With r2SCAN+rVV10, we obtain for the point defect Ga_Mn in rhombohedral CdMnBr₄ (space group R-3m) (site fraction 1/4) a cell length a of 3.926 Å, a lattice parameter c of 37.63 Å, an average bond length at the dopant site (6 nearest neighbors) of 2.740 Å and a volumetric strain based on volume per atom of 0.277 %.
With r²SCAN, we obtain for orthorhombic TiSbTe (space group Immm) a cell length a of 3.767 Å, a cell length b of 5.693 Å, a lattice parameter c of 13.07 Å, a density ρ of 7.045 g/cc, a ⟨dNN⟩ of 2.824 Å and an average distance d_avg from Te to the 4 nearest atoms of 2.941 Å.
With r²SCAN, we obtain for O substituting for N in Ta2CN (space group Cmc21) (1 in 8) a cell length a of 5.749 Å, a cell length b of 5.968 Å, a lattice parameter c of 5.178 Å, an average bond length at the dopant site (6 nearest neighbors) of 2.279 Å and a volumetric strain based on volume per atom of 0.076 %.
Calculations on S substituting for Te (next to 3 Hf) in Hf2TaSe4Te2 (space group P3m1) (1 in 8) with r2SCAN+D3(BJ) yield a cell length a of 3.717 Å, a lattice parameter c of 19.26 Å, an average bond length at the dopant site (3 nearest neighbors) of 2.524 Å and a volumetric strain based on volume per atom of -0.902 %.
Calculations on Eu2H3Br (space group P-3m1) with GGA-PBEsol yield a cell length a of 3.966 Å and a lattice parameter c of 6.886 Å.
Calculations on the point defect Na_Li in triclinic LiO₈ (space group P-1) (site fraction 1/4) with r2SCAN+D3(BJ) yield a cell length a of 4.046 Å, a cell length b of 4.923 Å, a lattice parameter c of 4.984 Å, an average bond length at the dopant site (6 nearest neighbors) of 2.319 Å and a volumetric strain based on volume per atom of 5.545 %.
Calculations on tetragonal Pt₂CuGa (space group P4/mmm) with r²SCAN yield a cell length a of 3.966 Å and a lattice parameter c of 3.550 Å.
Calculations on trigonal V₈Ga₂C₃N₃ (space group P-3m1) with r²SCAN yield a cell length a of 2.921 Å and a lattice parameter c of 22.21 Å.
With r²SCAN, we obtain for Pt substituting for Si in ThSi2-type YSi2 (space group I41/amd) (1 in 20) a cell length a of 4.078 Å, a lattice parameter c of 13.86 Å, an average bond length at the dopant site (3 nearest neighbors) of 2.306 Å and a volumetric strain based on volume per atom of 0.232 %.
Calculations on Al substituting for In in In2Ga4As3Sb3 (space group P31m) (1 in 6) with r²SCAN yield a cell length a of 7.354 Å, a lattice parameter c of 6.994 Å, an average bond length at the dopant site (4 nearest neighbors) of 2.566 Å and a volumetric strain based on volume per atom of -1.292 %.
Calculations on the point defect Mg_Mo in WC-type MoC (site fraction 1/18) with r²SCAN yield a cell length a of 2.924 Å, a lattice parameter c of 2.810 Å, an average bond length at the dopant site (6 nearest neighbors) of 2.295 Å and a volumetric strain based on volume per atom of 0.563 %.
Calculations on monoclinic Ge₄Bi₃InTe₁₀ (space group Pm) with r2SCAN+rVV10 yield a cell length a of 7.362 Å, a cell length b of 4.235 Å and a lattice parameter c of 17.79 Å.
Calculations on hexagonal MgYZn₄ (space group P6/mmm) with r²SCAN yield a cell length a of 4.290 Å and a lattice parameter c of 6.853 Å.
With r²SCAN, we obtain for the point defect Ge_As in orthorhombic In₃AlP₃As (space group Pmm2) (site fraction 1/4) a cell length a of 4.107 Å, a cell length b of 8.276 Å, a lattice parameter c of 5.868 Å, an average bond length at the dopant site (4 nearest neighbors) of 2.579 Å and a volumetric strain based on volume per atom of 0.087 %.
With HSE06, we obtain for Fe substituting for Si in SrTiSi2O7 (space group Cmcm) (1 in 8) a cell length a of 5.346 Å, a cell length b of 14.69 Å, a lattice parameter c of 7.142 Å, an average bond length at the dopant site (4 nearest neighbors) of 1.756 Å and a volumetric strain based on volume per atom of 1.564 %.
Calculations on the point defect P_S in tetragonal AgInGeS₄ (space group I-4) (site fraction 1/20) with HSE06 yield a cell length a of 5.957 Å, a lattice parameter c of 9.995 Å, an average bond length at the dopant site (3 nearest neighbors) of 2.423 Å and a volumetric strain based on volume per atom of 0.519 %.
Calculations on a (001)-oriented slab of Ni₄Au₂Sn₇ (thickness t ≈ 8 Å (ordered-cell indices)) with GGA-PBEsol yield a cell length a of 4.169 Å, a cell length b of 14.42 Å, a ⟨dNN⟩ of 2.547 Å and a distance between the outermost atomic planes of 6.915 Å.
With HSE06, we obtain for P substituting for N in Sr2H3NO6 (space group P-62m) (16.7% P) a cell length a of 6.668 Å, a lattice parameter c of 3.573 Å, an average bond length at the dopant site (3 nearest neighbors) of 1.469 Å and a volumetric strain based on volume per atom of 1.147 %.
With r²SCAN, we obtain for the point defect Al_Ga (next to 4 Co and 4 Fe) in tetragonal FeCo₃Ga₄ (space group P4/mmm) (doped with 6.25% aluminum) (remark: doubtful) a cell length a of 2.834 Å, a lattice parameter c of 11.92 Å, an average bond length at the dopant site (8 nearest neighbors) of 2.540 Å and a volumetric strain based on volume per atom of -0.077 %.
With r²SCAN, we obtain for I substituting for Te (site 1 of 2) in Sc4AsTe3 (space group I4/mmm) (1 in 12) a cell length a of 5.773 Å, a lattice parameter c of 11.78 Å, an average bond length at the dopant site (6 nearest neighbors) of 3.136 Å and a volumetric strain based on volume per atom of 0.591 %.
With r²SCAN, we obtain for Cd substituting for In in BaAuZnIn (space group R3m) (1 in 8) a cell length a of 4.591 Å, a lattice parameter c of 18.26 Å, an average bond length at the dopant site (6 nearest neighbors) of 2.859 Å and a volumetric strain based on volume per atom of -0.201 %.
Calculations on the point defect Ga_Cr in triclinic BaCrP₂O₇ (space group P-1) (site fraction 1/4) with HSE06 yield a cell length a of 5.395 Å, a cell length b of 7.493 Å, a lattice parameter c of 7.624 Å, an average bond length at the dopant site (4 nearest neighbors) of 2.120 Å and a volumetric strain based on volume per atom of 0.853 %.
With r²SCAN, we obtain for Ga substituting for Cd (site 3 of 3) in Cd3Zn3SSe5 (space group P3m1) (1 in 9) a cell length a of 4.125 Å, a lattice parameter c of 20.43 Å, an average bond length at the dopant site (4 nearest neighbors) of 2.462 Å and a volumetric strain based on volume per atom of -0.340 %.
Calculations on monoclinic CdZnS₂ (space group Pm) with GGA-PBEsol yield a cell length a of 6.862 Å, a cell length b of 3.939 Å and a lattice parameter c of 13.17 Å.